Calculated properties

1. PdYAs [Pnma]: SevenNet-l3i5 (machine-learned potential) formation energy from the elements -1.2 eV atom⁻¹
2. VZr3Te8 [R-3m]: r2SCAN (remark: doubtful: it includes the strain energy of another functional's geometry) formation energy from the elements -0.9 eV atom⁻¹
3. Cu2Au3Pd3 [Immm]: PET-MAD-S 1.6 (machine-learned potential) formation energy from the elements -0.1 eV atom⁻¹
4. CdAg2SiSeTe3 [P1]: HSE06 formation energy from the elements -0.3 eV atom⁻¹
5. Zr4GeC2S [P-6m2]: PBEsol formation energy from the elements -1.2 eV atom⁻¹
6. Sn3Pb2Cd3S8 [Pmm2]: SCAN (remark: doubtful: it includes the strain energy of another functional's geometry) formation energy from the elements -0.5 eV atom⁻¹
7. Li4SSe [P4/mmm]: PBEsol formation energy from the elements -1.3 eV atom⁻¹
8. RhSe2O8 [C2/m]: r2SCAN+D3(BJ) (remark: doubtful: it includes the strain energy of another functional's geometry) formation energy from the elements -0.5 eV atom⁻¹
9. InFeTi2 [P4/mmm]: LDA (remark: doubtful: it includes the strain energy of another functional's geometry) formation energy from the elements -0.3 eV atom⁻¹
10. MgCa2Sr2 [I4/mmm]: r2SCAN (remark: doubtful: it includes the strain energy of another functional's geometry) formation energy from the elements 0.0 eV atom⁻¹
11. BPSe4 [I-4]: HSE06 formation energy from the elements -0.1 eV atom⁻¹
12. Mg3ZnIn [C2/m]: r2SCAN formation energy from the elements -0.1 eV atom⁻¹
13. PtTiSc [P-62m]: rVV10+SOC formation energy from the elements -0.8 eV atom⁻¹
14. PbIr2Ge [Pmc21]: LDA formation energy from the elements 0.1 eV atom⁻¹
15. Mg5AgSn4 [P4/mmm]: PET-OMAD-S (machine-learned potential) formation energy from the elements -0.2 eV atom⁻¹
16. CsRbSrSn2S4 [Cm]: HSE06 formation energy from the elements -1.1 eV atom⁻¹
17. Mo2TaBC [Pmc21]: r2SCAN formation energy from the elements -0.1 eV atom⁻¹
18. ZnCuNiY [R3m]: rMS-RPBEl (remark: doubtful: it includes the strain energy of another functional's geometry) formation energy from the elements -0.3 eV atom⁻¹
19. Zn3CrZr4 [P4/mmm]: r2SCAN formation energy from the elements -0.2 eV atom⁻¹
20. Sn2Cs2O3 [R-3m]: HSE06 formation energy from the elements -1.4 eV atom⁻¹
21. ReMo4S9Te [Cm]: SCAN+rVV10 (remark: doubtful: it includes the strain energy of another functional's geometry) formation energy from the elements -0.8 eV atom⁻¹
22. AlInScY [F-43m]: PBEsol formation energy from the elements -0.5 eV atom⁻¹
23. Be2Ge2P3Sb [C2]: r2SCAN+rVV10 formation energy from the elements -0.2 eV atom⁻¹
24. Al2CoPt2Pd4 [Cm]: r2SCAN (remark: doubtful: the run may have ended in a false, metastable or unconverged electronic or spin state) formation energy from the elements -0.6 eV atom⁻¹